First-principles data

According to DFT-r2SCAN, AgFePd₂ (R3̄m, No. 166) (remark: metallic, and in good metals electrons carry most of the heat) has a B/G ratio of 3.10, a longitudinal speed of sound of 4.55 km/s, a sound velocity v_T (shear mode) of 2.16 km/s, an average sound speed v_avg of 2.43 km/s, a Debye temperature (Θ_D) of 294 K and a glass limit of κ_lat of 0.81 W/m-K.
At the DFT-r2SCAN level, In₄La₅Sr (P4/mmm, No. 123) (remark: metallic, and in good metals electrons carry most of the heat) shows a B/G ratio of 2.11, a longitudinal speed of sound of 3.12 km/s, a sound velocity v_T (shear mode) of 1.68 km/s, an average sound speed v_avg of 1.88 km/s, a Debye temperature (Θ_D) of 171 K and a glass limit of κ_lat of 0.34 W/m-K.